Relaxed structures from a DFT study of interstitial Cu inside the layer in free-standing monolayer 1T-PtSe2

They can include metastable forms and reference structures, such as a clean host or a free molecule. Learned potentials proposed many of the starting structures, and made any amorphous part.

A slab (CuPt25Se50, charge -1, net moment 2 μB), relaxed in HSE06:
76
Lattice="18.4601 0 0 -9.23 15.9869 0 0 0 19" pbc="T T F"
Pt 0.001 -0.001 7.994
Se 2.067 1.194 8.073
Se 16.394 1.193 8.073
Se 9.23 13.599 8.074
Se 5.55 1.077 8.247
Se 12.91 1.077 8.247
Se 3.707 4.268 8.248
Se 14.753 4.268 8.247
Se 7.387 10.643 8.248
Se 11.073 10.643 8.248
Se 9.23 1.074 8.26
Se 0.001 4.254 8.266
Se 7.389 4.266 8.27
Se 11.072 4.266 8.27
Se -1.846 7.458 8.265
Se 1.847 7.458 8.265
Se 5.545 7.457 8.26
Se 9.23 7.455 8.271
Se 12.915 7.457 8.26
Se -3.694 10.659 8.265
Se 0 10.658 8.259
Se 3.695 10.659 8.265
Se -5.546 13.86 8.266
Se -1.848 13.857 8.265
Se 1.848 13.857 8.264
Se 5.546 13.86 8.266
Pt 3.689 0.002 9.556
Pt 7.384 0 9.565
Pt 11.077 0 9.565
Pt 14.771 0.002 9.556
Pt 1.846 3.194 9.557
Pt 5.536 3.196 9.565
Pt 9.23 3.198 9.573
Pt 12.925 3.196 9.564
Pt 16.614 3.194 9.556
Pt -3.691 6.395 9.565
Pt 0 6.388 9.567
Pt 3.691 6.395 9.565
Pt 7.384 6.395 9.573
Pt 11.076 6.395 9.573
Pt -5.538 9.593 9.565
Pt -1.846 9.592 9.564
Pt 1.846 9.592 9.564
Pt 5.538 9.593 9.565
Pt 9.23 9.595 9.565
Pt -3.698 12.793 9.567
Pt 0 12.79 9.564
Pt 3.698 12.793 9.567
Pt 7.387 12.792 9.557
Pt 11.073 12.791 9.557
Cu 0 0 10.771
Se 3.684 2.127 10.858
Se 7.381 2.127 10.869
Se 11.08 2.127 10.869
Se 14.777 2.127 10.858
Se -1.846 5.325 10.866
Se 1.847 5.326 10.867
Se 5.532 5.329 10.869
Se 9.23 5.329 10.879
Se 12.929 5.328 10.869
Se -3.686 8.53 10.873
Se 0 8.525 10.866
Se 3.686 8.53 10.874
Se 7.382 8.532 10.869
Se 11.079 8.532 10.869
Se -5.541 11.725 10.866
Se -1.847 11.725 10.866
Se 1.848 11.725 10.866
Se 5.542 11.726 10.866
Se 9.23 11.734 10.858
Se -3.695 14.924 10.866
Se 0 14.915 10.873
Se 3.695 14.924 10.866
Se 0 2.353 11.006
Se -7.192 14.811 11.006
Se 7.192 14.811 11.006

A slab (CuPt25Se50, charge -2, net moment 1 μB), relaxed in r2SCAN+rVV10:
76
Lattice="18.4222 0 0 -9.2111 15.9541 0 0 0 19" pbc="T T F"
Pt 0.002 0.21 8.036
Se 2.176 1.13 7.997
Se 16.249 1.127 7.998
Se 9.211 13.759 8.09
Se 5.588 1.064 8.238
Se 12.837 1.063 8.238
Se 0.001 4.191 8.17
Se 3.726 4.248 8.181
Se 14.698 4.248 8.181
Se 7.389 4.263 8.236
Se 11.036 4.263 8.236
Se -1.852 7.431 8.17
Se 1.854 7.431 8.17
Se 5.55 7.45 8.194
Se 12.874 7.45 8.193
Se 9.212 7.463 8.223
Se -3.688 10.646 8.208
Se 0.001 10.638 8.199
Se 3.69 10.646 8.208
Se 7.378 10.664 8.199
Se 11.046 10.664 8.198
Se -5.506 13.846 8.246
Se 5.508 13.846 8.247
Se 9.212 1.074 8.258
Se -1.833 13.836 8.254
Se 1.835 13.836 8.254
Pt 1.858 3.153 9.49
Pt 5.54 3.193 9.549
Pt 12.885 3.193 9.549
Pt 16.567 3.152 9.489
Pt 0.001 6.353 9.478
Pt 3.691 6.377 9.507
Pt 7.375 6.398 9.547
Pt 11.05 6.398 9.546
Pt 14.734 6.376 9.506
Pt -5.531 9.587 9.524
Pt -1.84 9.556 9.511
Pt 1.842 9.556 9.511
Pt 5.533 9.587 9.525
Pt 9.212 9.608 9.534
Pt -7.376 12.816 9.531
Pt 7.378 12.815 9.532
Pt 9.212 3.2 9.578
Pt 0.001 12.747 9.563
Pt -3.678 12.759 9.563
Pt 3.68 12.759 9.563
Pt -1.824 15.947 9.595
Pt 1.825 15.947 9.596
Pt -5.477 15.952 9.569
Pt 5.479 15.952 9.571
Cu 0.001 0.005 10.694
Se -1.835 5.306 10.81
Se 1.837 5.307 10.811
Se -3.676 8.503 10.84
Se 0.001 8.474 10.819
Se 3.678 8.503 10.841
Se 9.212 11.754 10.838
Se 3.684 2.134 10.853
Se 7.37 2.131 10.904
Se 11.055 2.131 10.904
Se 14.741 2.134 10.853
Se 0.001 2.312 10.949
Se 5.519 5.333 10.856
Se 9.212 5.341 10.888
Se 12.906 5.333 10.856
Se 7.369 8.537 10.856
Se 11.056 8.537 10.856
Se -5.522 11.696 10.87
Se -1.837 11.662 10.87
Se 1.839 11.662 10.87
Se 5.524 11.696 10.871
Se -3.646 14.856 10.931
Se 0.001 14.851 10.929
Se 3.647 14.856 10.932
Se -7.199 14.83 11.003
Se 7.202 14.83 11.003

A slab (CuPt25Se50, net moment 1 μB), relaxed in r2SCAN+rVV10:
76
Lattice="18.4222 0 0 -9.2111 15.9541 0 0 0 19" pbc="T T F"
Cu 18.067 0.209 7.656
Se 16.128 1.325 8.003
Se 12.821 1.066 8.402
Se 0.024 4.259 8.433
Se 14.699 4.318 8.401
Se 5.535 13.805 8.433
Se 5.523 1.051 8.518
Se 9.194 1.062 8.488
Se 3.683 4.242 8.498
Se 7.347 4.255 8.499
Se 11.011 4.28 8.452
Se 1.847 7.449 8.485
Se 5.524 7.448 8.495
Se -1.842 7.455 8.484
Se 9.201 7.465 8.499
Se 12.889 7.462 8.488
Se -3.672 10.639 8.53
Se 0.005 10.634 8.504
Se 3.684 10.631 8.485
Se 7.38 10.645 8.499
Se 11.063 10.646 8.518
Se -1.838 13.816 8.529
Se 1.834 13.823 8.484
Se 1.821 1.01 8.569
Se -5.492 13.807 8.552
Se 9.247 13.874 8.57
Pt 14.716 0.02 9.668
Pt 12.875 3.203 9.728
Pt 16.552 3.2 9.668
Pt 11.048 0.003 9.796
Pt 1.818 3.19 9.814
Pt 5.517 3.184 9.834
Pt 9.2 3.196 9.805
Pt 0.001 6.374 9.791
Pt 3.682 6.378 9.814
Pt 7.363 6.386 9.82
Pt 11.044 6.389 9.805
Pt 14.733 6.386 9.796
Pt -5.516 9.566 9.842
Pt -1.83 9.564 9.834
Pt 1.85 9.569 9.819
Pt 5.53 9.577 9.814
Pt 9.212 9.585 9.834
Pt 0.014 12.758 9.834
Pt 3.693 12.767 9.791
Pt 7.358 12.785 9.814
Pt -1.831 15.949 9.842
Pt -3.659 12.749 9.876
Pt -7.324 12.756 9.879
Pt -5.497 15.919 9.879
Pt -9.12 15.902 10.09
Se 14.733 2.131 10.998
Se 11.067 2.139 11.097
Se -0.079 2.171 11.114
Se -1.84 5.27 11.085
Se 1.831 5.307 11.12
Se 5.521 5.318 11.146
Se 9.209 5.32 11.134
Se 12.893 5.302 11.097
Se 0.012 8.486 11.141
Se 3.691 8.506 11.139
Se 7.366 8.515 11.146
Se 1.868 11.702 11.141
Se 5.531 11.715 11.12
Se 3.728 14.913 11.085
Se 7.292 14.938 11.114
Se 3.665 2.127 11.163
Se 7.374 2.129 11.152
Se -3.67 8.496 11.162
Se 11.054 8.504 11.153
Se -5.506 11.673 11.191
Se -1.809 11.681 11.181
Se 9.202 11.717 11.164
Se -3.65 14.887 11.191
Se 0.019 14.885 11.162
Se -7.17 14.776 11.344

A slab (CuPt25Se50, net moment 1 μB), relaxed in HSE06:
76
Lattice="18.4601 0 0 -9.23 15.9869 0 0 0 19" pbc="T T F"
Cu 18.108 0.211 7.626
Se 16.155 1.331 8.111
Se 12.85 1.069 8.497
Se 0.022 4.271 8.529
Se 11.035 4.287 8.543
Se 14.73 4.325 8.497
Se 5.543 13.833 8.529
Se 5.537 1.056 8.604
Se 9.214 1.064 8.578
Se 3.692 4.254 8.588
Se 7.364 4.265 8.588
Se -1.846 7.471 8.575
Se 1.85 7.465 8.577
Se 5.535 7.463 8.586
Se 9.219 7.478 8.588
Se 12.916 7.476 8.578
Se -3.68 10.66 8.616
Se 0.004 10.656 8.594
Se 3.691 10.653 8.577
Se 7.393 10.664 8.589
Se 11.084 10.665 8.604
Se -5.504 13.836 8.636
Se -1.842 13.845 8.616
Se 1.837 13.851 8.576
Se 1.829 1.015 8.663
Se 9.267 13.897 8.663
Pt 14.74 0.02 9.744
Pt 16.583 3.212 9.743
Pt 12.902 3.21 9.801
Pt 11.069 0.003 9.867
Pt 1.824 3.197 9.882
Pt 5.53 3.192 9.9
Pt 9.22 3.203 9.873
Pt 0.001 6.389 9.862
Pt 3.69 6.392 9.884
Pt 7.378 6.399 9.888
Pt 11.067 6.402 9.873
Pt 14.763 6.4 9.867
Pt -5.529 9.586 9.906
Pt -1.835 9.585 9.902
Pt 1.852 9.589 9.889
Pt 5.54 9.597 9.884
Pt 9.231 9.603 9.901
Pt -7.34 12.78 9.941
Pt -3.667 12.776 9.938
Pt 0.012 12.785 9.902
Pt 3.698 12.793 9.863
Pt 7.374 12.809 9.882
Pt -5.507 15.954 9.94
Pt -1.836 15.983 9.906
Pt -9.156 15.945 10.115
Se 11.088 2.143 11.146
Se 14.761 2.136 11.052
Se -1.844 5.285 11.137
Se 12.918 5.314 11.146
Se 3.731 14.942 11.137
Se 3.676 2.132 11.207
Se 7.389 2.134 11.197
Se -0.078 2.177 11.156
Se 1.836 5.319 11.168
Se 5.533 5.329 11.192
Se 9.228 5.331 11.18
Se -3.68 8.517 11.208
Se 0.01 8.507 11.189
Se 3.697 8.524 11.187
Se 7.381 8.532 11.192
Se 11.077 8.522 11.197
Se -5.519 11.7 11.232
Se -1.816 11.707 11.225
Se 1.868 11.726 11.19
Se 5.542 11.739 11.169
Se 9.223 11.738 11.208
Se -3.662 14.918 11.231
Se 0.015 14.916 11.208
Se 7.306 14.967 11.156
Se -7.192 14.811 11.374

A slab (CuPt25Se50, charge +1, net moment 2 μB), relaxed in HSE06:
76
Lattice="18.4601 0 0 -9.23 15.9869 0 0 0 19" pbc="T T F"
Se 2.02 1.406 7.914
Se 9.023 13.534 7.914
Se -5.554 13.865 7.941
Se 5.588 1.115 8.047
Se 11.059 10.59 8.046
Se 12.982 1.044 8.14
Se 9.26 1.064 8.099
Se 16.62 1.063 8.12
Se 11.114 4.242 8.113
Se 14.818 4.223 8.14
Se 7.402 4.278 8.11
Se 9.227 7.438 8.11
Se 12.939 7.436 8.099
Se -3.687 10.64 8.066
Se -1.828 13.86 8.066
Se 0.024 4.287 8.223
Se 3.686 4.301 8.155
Se -1.818 7.454 8.159
Se 1.837 7.472 8.211
Se 5.529 7.466 8.16
Se 7.349 10.645 8.155
Se 0.008 10.654 8.155
Se 3.678 10.661 8.211
Se 1.866 13.835 8.159
Se 5.53 13.824 8.223
Pt -8.964 15.833 8.403
Pt 3.698 0.071 9.243
Pt 11.018 12.75 9.243
Pt -3.722 12.807 9.315
Pt 7.388 0.01 9.371
Pt 5.557 3.211 9.407
Pt 9.252 3.194 9.406
Pt 12.955 3.179 9.437
Pt -3.681 6.382 9.429
Pt 7.392 6.391 9.438
Pt 11.09 6.378 9.406
Pt -1.863 9.604 9.43
Pt 9.229 9.569 9.407
Pt 12.916 9.584 9.371
Pt -0.018 12.799 9.43
Pt 1.863 15.985 9.428
Pt -1.802 3.186 9.503
Pt 1.863 3.255 9.534
Pt -0.003 6.414 9.52
Pt 3.693 6.412 9.494
Pt 1.828 9.603 9.504
Pt 5.524 9.584 9.494
Pt 7.343 12.747 9.534
Pt 3.674 12.784 9.52
Pt 5.57 15.955 9.503
Se -7.57 15.029 10.257
Se -5.587 11.774 10.601
Se -3.76 14.939 10.601
Se 3.734 2.101 10.709
Se 7.397 2.129 10.695
Se 11.088 2.132 10.721
Se 9.25 5.318 10.718
Se 12.928 5.319 10.721
Se -3.719 8.534 10.709
Se 11.085 8.517 10.695
Se 9.278 11.703 10.709
Se -1.915 11.764 10.687
Se -0.02 14.941 10.709
Se 14.792 2.118 10.778
Se -1.876 5.326 10.773
Se 5.557 5.319 10.753
Se 1.86 5.381 10.846
Se 3.68 8.534 10.813
Se 7.403 8.516 10.753
Se -0.041 8.561 10.794
Se 1.796 11.743 10.794
Se 5.5 11.687 10.846
Se 3.68 14.95 10.773
Cu 18.111 0.202 11.084
Se 0.017 2.515 11.086
Se 7.061 14.715 11.086

A slab (CuPt25Se50, net moment 1 μB), relaxed in HSE06:
76
Lattice="18.4601 0 0 -9.23 15.9869 0 0 0 19" pbc="T T F"
Se 2.269 1.031 7.943
Se 16.192 1.03 7.943
Se 0 4.242 7.947
Se 3.777 4.284 8.06
Se 7.415 4.288 8.14
Se 11.045 4.288 8.14
Se 14.684 4.284 8.059
Se -1.863 7.476 8.063
Se 1.864 7.476 8.063
Se 5.557 7.496 8.105
Se 9.23 7.517 8.127
Se 12.904 7.496 8.105
Se 7.393 10.736 8.131
Se 11.068 10.736 8.131
Se 9.23 13.905 8.121
Se 5.613 1.055 8.187
Se 9.23 1.076 8.199
Se 12.847 1.055 8.187
Se -3.681 10.694 8.159
Se 0 10.676 8.159
Se 3.682 10.694 8.159
Se -5.477 13.882 8.227
Se -1.828 13.86 8.238
Se 1.829 13.86 8.238
Se 5.478 13.882 8.227
Pt 0 0.385 8.323
Pt 1.915 3.168 9.249
Pt 16.546 3.168 9.248
Pt 0 6.365 9.31
Pt 5.572 3.221 9.434
Pt 12.888 3.221 9.433
Pt 3.706 6.401 9.375
Pt 7.394 6.435 9.425
Pt 11.067 6.435 9.425
Pt 14.755 6.401 9.375
Pt -5.545 9.625 9.426
Pt -1.845 9.576 9.428
Pt 1.845 9.576 9.429
Pt 5.545 9.625 9.426
Pt 9.23 9.656 9.434
Pt 7.418 0.001 9.535
Pt 11.043 0.001 9.535
Pt 9.23 3.225 9.475
Pt -3.668 12.785 9.528
Pt 0 12.771 9.526
Pt 3.669 12.785 9.528
Pt -7.366 12.861 9.48
Pt 7.367 12.861 9.48
Pt -5.429 15.982 9.545
Pt 5.429 15.982 9.545
Se 0 1.929 10.236
Se -1.826 5.273 10.599
Se 1.827 5.273 10.6
Se 3.696 2.193 10.715
Se 14.765 2.193 10.714
Se 5.541 5.363 10.712
Se 9.23 5.379 10.746
Se 12.92 5.363 10.712
Se -3.7 8.512 10.708
Se 0 8.45 10.683
Se 3.7 8.512 10.708
Se 7.392 8.567 10.725
Se 11.069 8.567 10.725
Se 7.39 2.167 10.791
Se 11.071 2.167 10.791
Se -5.56 11.718 10.764
Se -1.837 11.665 10.804
Se 1.838 11.665 10.804
Se 5.561 11.718 10.764
Se 9.23 11.791 10.751
Se -3.619 14.902 10.876
Se 0 14.898 10.857
Se 3.62 14.902 10.876
Cu 9.231 15.558 10.954
Se -7.044 14.78 11.057
Se 7.045 14.78 11.057

A slab (CuPt25Se50, net moment 1 μB), relaxed in HSE06:
76
Lattice="18.4601 0 0 -9.23 15.9869 0 0 0 19" pbc="T T F"
Se 2.023 1.451 7.944
Se 8.985 13.509 7.943
Se -5.557 13.866 7.946
Se 12.993 1.034 8.13
Se 16.658 1.04 8.12
Se 5.597 1.129 8.059
Se 9.269 1.065 8.104
Se 11.124 4.235 8.125
Se 14.831 4.218 8.13
Se 7.42 4.278 8.139
Se 9.235 7.422 8.139
Se 12.943 7.427 8.104
Se -3.688 10.636 8.062
Se 11.051 10.576 8.059
Se -1.825 13.863 8.062
Se 0.052 4.303 8.226
Se 3.719 4.335 8.186
Se -1.81 7.452 8.158
Se 1.858 7.474 8.238
Se 5.546 7.456 8.199
Se 0.015 10.65 8.158
Se 3.686 10.641 8.238
Se 7.336 10.599 8.187
Se 1.871 13.829 8.158
Se 5.53 13.791 8.226
Pt -8.897 15.794 8.329
Pt 3.699 0.074 9.248
Pt 11.016 12.746 9.249
Pt -3.719 12.805 9.309
Pt 7.395 0.009 9.374
Pt 5.574 3.216 9.433
Pt 9.269 3.186 9.423
Pt 12.976 3.166 9.432
Pt -3.668 6.373 9.424
Pt 11.106 6.367 9.423
Pt -1.86 9.602 9.427
Pt 9.232 9.552 9.433
Pt 12.919 9.578 9.374
Pt -0.015 12.797 9.427
Pt 1.877 15.977 9.425
Pt -1.776 3.176 9.479
Pt 1.896 3.295 9.545
Pt 0.006 6.418 9.527
Pt 3.709 6.424 9.535
Pt 7.407 6.382 9.474
Pt 1.829 9.602 9.526
Pt 5.521 9.563 9.535
Pt 7.324 12.698 9.545
Pt 3.675 12.772 9.528
Pt 5.592 15.937 9.479
Se -7.557 15.021 10.24
Se -5.577 11.769 10.599
Se -3.75 14.932 10.599
Se 3.746 2.104 10.714
Se 7.414 2.117 10.711
Se 11.114 2.118 10.723
Se 14.825 2.099 10.75
Se 9.272 5.305 10.745
Se 12.953 5.303 10.723
Se -3.71 8.527 10.707
Se 11.104 8.507 10.711
Se 9.281 11.69 10.714
Se -1.913 11.762 10.682
Se -0.01 14.936 10.707
Se -1.863 5.312 10.764
Se 5.571 5.317 10.791
Se 7.411 8.504 10.791
Se -0.048 8.563 10.804
Se 1.79 11.747 10.804
Se 3.698 14.944 10.764
Se 1.865 5.402 10.876
Se 3.67 8.539 10.857
Se 5.484 11.671 10.877
Cu 18.085 0.216 10.954
Se 0.048 2.498 11.056
Se 7.091 14.697 11.057

A slab (CuPt25Se50, charge -1), relaxed in HSE06:
76
Lattice="18.4601 0 0 -9.23 15.9869 0 0 0 19" pbc="T T F"
Se 2.239 1.046 7.999
Se 16.221 1.046 7.999
Se 0 4.195 8.091
Se 3.743 4.236 8.128
Se 14.718 4.236 8.128
Se -1.853 7.446 8.119
Se 1.853 7.447 8.119
Se 5.56 7.472 8.136
Se 12.901 7.472 8.136
Se 7.396 10.724 8.134
Se 11.065 10.724 8.134
Se 9.231 13.911 8.06
Pt 0 0.316 8.169
Se 5.614 1.052 8.239
Se 12.846 1.052 8.239
Se 7.406 4.267 8.202
Se 11.054 4.268 8.202
Se 9.23 7.494 8.165
Se -3.682 10.681 8.176
Se 0 10.663 8.187
Se 3.683 10.681 8.176
Se -5.482 13.89 8.234
Se 5.482 13.89 8.234
Se 9.23 1.068 8.257
Se -1.826 13.86 8.268
Se 1.827 13.86 8.268
Pt 1.868 3.137 9.397
Pt 16.593 3.137 9.397
Pt 0 6.346 9.393
Pt 3.701 6.383 9.422
Pt 14.76 6.383 9.422
Pt -5.549 9.619 9.441
Pt 5.55 9.619 9.441
Pt 9.23 9.653 9.447
Pt 5.558 3.201 9.5
Pt 9.23 3.212 9.533
Pt 12.902 3.202 9.5
Pt 7.392 6.422 9.47
Pt 11.069 6.422 9.47
Pt -1.846 9.566 9.457
Pt 1.847 9.566 9.457
Pt -3.677 12.779 9.539
Pt 3.678 12.779 9.539
Pt -7.386 12.879 9.464
Pt 7.387 12.879 9.464
Pt 0 12.762 9.552
Pt -5.446 15.975 9.574
Pt -1.817 15.976 9.584
Pt 1.817 15.976 9.584
Pt 5.446 15.975 9.573
Se -1.847 5.279 10.686
Se 1.848 5.279 10.686
Se -3.706 8.51 10.736
Se 0 8.46 10.728
Se 3.706 8.51 10.736
Se 7.392 8.57 10.746
Se 11.069 8.57 10.746
Se 9.23 11.805 10.735
Se 7.388 2.15 10.849
Se 11.073 2.15 10.849
Se 3.693 2.155 10.791
Se 14.768 2.155 10.791
Se 5.535 5.356 10.761
Se 9.23 5.371 10.797
Se 12.926 5.356 10.761
Se -5.574 11.725 10.769
Se -1.846 11.66 10.822
Se 1.847 11.66 10.822
Se 5.575 11.726 10.768
Cu 9.231 15.947 10.842
Se 0 2.332 10.862
Se -3.638 14.881 10.903
Se 0 14.875 10.9
Se 3.639 14.881 10.903
Se -7.151 14.826 11.001
Se 7.152 14.826 11

A slab (CuPt25Se50, charge -1), relaxed in HSE06:
76
Lattice="18.4601 0 0 -9.23 15.9869 0 0 0 19" pbc="T T F"
Se 16.575 1.089 7.994
Se 1.986 1.417 8.009
Se -3.701 10.634 8.032
Se 8.997 13.559 8.008
Se -5.572 13.876 7.956
Se -1.829 13.876 8.032
Se 12.975 1.042 8.1
Se 5.602 1.148 8.051
Se 9.261 1.083 8.079
Se 11.104 4.247 8.105
Se 14.815 4.23 8.101
Se 7.408 4.289 8.138
Se -1.819 7.449 8.128
Se 9.22 7.427 8.138
Se 12.923 7.426 8.079
Se 11.038 10.562 8.051
Se 0.012 10.651 8.121
Se 1.87 13.838 8.127
Se 0.053 4.301 8.219
Se 3.708 4.33 8.195
Se 1.857 7.472 8.217
Se 5.544 7.457 8.192
Se 3.688 10.643 8.216
Se 7.335 10.611 8.194
Se 5.532 13.792 8.218
Pt -9.011 15.861 8.485
Pt 3.711 0.08 9.256
Pt 11.017 12.734 9.255
Pt -3.719 12.805 9.285
Pt 7.398 0.013 9.357
Pt -1.8 3.191 9.445
Pt 5.567 3.221 9.438
Pt 9.26 3.193 9.412
Pt 12.963 3.174 9.401
Pt -3.679 6.378 9.397
Pt 11.095 6.372 9.412
Pt -1.864 9.603 9.392
Pt 9.225 9.556 9.437
Pt 12.918 9.574 9.356
Pt -0.018 12.8 9.391
Pt 1.868 15.984 9.397
Pt 5.568 15.951 9.445
Pt -0.001 6.422 9.505
Pt 3.7 6.429 9.527
Pt 7.397 6.388 9.477
Pt 1.823 9.606 9.497
Pt 5.513 9.569 9.527
Pt 3.668 12.778 9.504
Pt 1.886 3.298 9.559
Pt 7.317 12.705 9.558
Se -7.525 15.003 10.23
Se -5.553 11.753 10.587
Se -1.908 11.76 10.646
Se -3.724 14.92 10.588
Se 3.743 2.108 10.72
Se 7.414 2.115 10.703
Se 11.108 2.12 10.699
Se 14.814 2.106 10.705
Se -1.873 5.332 10.747
Se 9.266 5.309 10.742
Se 12.948 5.308 10.7
Se -3.704 8.531 10.683
Se 11.105 8.51 10.703
Se 9.277 11.692 10.719
Se -0.01 14.93 10.682
Se 3.677 14.943 10.746
Se 5.558 5.327 10.795
Se 3.655 8.548 10.841
Se 7.396 8.511 10.794
Se -0.055 8.574 10.773
Se 1.778 11.749 10.773
Se 1.85 5.43 10.876
Se 5.453 11.671 10.875
Cu 18.049 0.238 11.007
Se 0.012 2.514 11.044
Se 7.059 14.72 11.043

A slab (CuPt25Se50, net moment 1 μB), relaxed in HSE06:
76
Lattice="18.4601 0 0 -9.23 15.9869 0 0 0 19" pbc="T T F"
Se 2.016 1.459 7.94
Se 8.971 13.518 7.944
Se -5.568 13.874 7.947
Se 12.979 1.042 8.135
Se 16.642 1.047 8.123
Se 5.586 1.137 8.061
Se 9.257 1.072 8.109
Se 11.112 4.243 8.129
Se 14.818 4.225 8.134
Se 7.409 4.286 8.14
Se 9.223 7.43 8.141
Se 12.93 7.435 8.108
Se -3.701 10.644 8.066
Se 11.038 10.584 8.061
Se -1.837 13.871 8.067
Se 0.038 4.31 8.228
Se 3.707 4.343 8.187
Se -1.823 7.46 8.162
Se 1.844 7.482 8.241
Se 5.533 7.464 8.201
Se 3.672 10.649 8.243
Se 7.322 10.607 8.189
Se 0.001 10.658 8.165
Se 1.858 13.836 8.164
Se 5.514 13.799 8.23
Pt -8.909 15.804 8.321
Pt 3.688 0.083 9.25
Pt 11.002 12.755 9.249
Pt -3.732 12.813 9.313
Pt 7.383 0.017 9.378
Pt 5.562 3.224 9.434
Pt 9.257 3.194 9.427
Pt 12.963 3.174 9.437
Pt -3.681 6.38 9.429
Pt 11.093 6.375 9.427
Pt -1.873 9.609 9.433
Pt 9.219 9.56 9.435
Pt 12.906 9.586 9.377
Pt -0.028 12.805 9.434
Pt 1.864 15.985 9.431
Pt -1.789 3.183 9.483
Pt 1.883 3.302 9.546
Pt -0.006 6.425 9.531
Pt 3.696 6.432 9.536
Pt 7.394 6.39 9.476
Pt 1.816 9.609 9.531
Pt 5.508 9.571 9.538
Pt 7.31 12.706 9.547
Pt 3.661 12.78 9.533
Pt 5.577 15.944 9.484
Se -7.573 15.033 10.234
Se -5.592 11.778 10.6
Se -3.764 14.941 10.602
Se 3.734 2.113 10.715
Se 7.401 2.126 10.713
Se 11.101 2.126 10.728
Se 9.259 5.313 10.747
Se 12.94 5.311 10.727
Se -3.724 8.535 10.711
Se 11.09 8.516 10.713
Se 9.267 11.699 10.715
Se -1.927 11.77 10.688
Se -0.023 14.944 10.713
Se 14.812 2.107 10.755
Se -1.875 5.319 10.768
Se 5.558 5.325 10.792
Se 7.398 8.512 10.793
Se -0.061 8.57 10.808
Se 1.777 11.753 10.81
Se 3.684 14.952 10.77
Cu 18.078 0.221 10.947
Se 1.852 5.408 10.878
Se 3.658 8.546 10.86
Se 5.472 11.679 10.88
Se 0.037 2.504 11.058
Se 7.079 14.705 11.06

A slab (CuPt25Se50, charge -2, net moment 1 μB), relaxed in HSE06:
76
Lattice="18.4601 0 0 -9.23 15.9869 0 0 0 19" pbc="T T F"
Pt 0.001 0.234 8.027
Se 2.192 1.133 8.016
Se 16.269 1.133 8.017
Se 9.23 13.8 8.12
Se 0 4.205 8.179
Se 3.736 4.256 8.19
Se 7.405 4.27 8.247
Se 11.056 4.27 8.248
Se 14.724 4.256 8.19
Se -1.857 7.446 8.178
Se 1.858 7.446 8.178
Se 5.563 7.462 8.201
Se 9.23 7.476 8.234
Se 12.898 7.462 8.201
Se -3.696 10.667 8.216
Se 0 10.66 8.206
Se 3.696 10.667 8.216
Se 7.394 10.683 8.207
Se 11.067 10.683 8.207
Se 5.597 1.064 8.25
Se 9.23 1.077 8.267
Se 12.864 1.064 8.251
Se -5.515 13.873 8.26
Se -1.837 13.864 8.264
Se 1.838 13.864 8.264
Se 5.516 13.873 8.26
Pt 1.867 3.168 9.475
Pt 5.551 3.199 9.538
Pt 12.91 3.199 9.539
Pt 16.594 3.168 9.475
Pt 0 6.366 9.465
Pt 3.699 6.39 9.493
Pt 7.389 6.409 9.535
Pt 11.072 6.409 9.536
Pt 14.762 6.39 9.493
Pt -5.542 9.604 9.509
Pt -1.845 9.576 9.497
Pt 1.846 9.576 9.497
Pt 5.543 9.604 9.509
Pt 9.23 9.626 9.522
Pt -7.385 12.835 9.524
Pt 7.385 12.835 9.524
Pt 9.23 3.205 9.568
Pt -3.685 12.783 9.552
Pt 0 12.772 9.55
Pt 3.685 12.783 9.552
Pt -5.481 15.981 9.564
Pt -1.826 15.978 9.584
Pt 1.827 15.978 9.584
Pt 5.482 15.981 9.564
Cu -9.23 15.985 10.722
Se 3.691 2.14 10.82
Se 14.77 2.14 10.82
Se -1.84 5.318 10.774
Se 1.841 5.318 10.774
Se 5.529 5.344 10.823
Se 12.932 5.344 10.823
Se -3.685 8.521 10.804
Se 0 8.492 10.781
Se 3.686 8.521 10.804
Se 7.382 8.553 10.821
Se 11.079 8.553 10.821
Se -5.534 11.716 10.833
Se -1.839 11.683 10.835
Se 1.84 11.683 10.835
Se 5.535 11.716 10.833
Se 9.23 11.775 10.804
Se 7.385 2.134 10.872
Se 11.076 2.134 10.872
Se 0 2.346 10.917
Se 9.23 5.35 10.857
Se -3.649 14.885 10.899
Se 0 14.879 10.896
Se 3.65 14.885 10.9
Se -7.182 14.837 10.984
Se 7.183 14.837 10.984
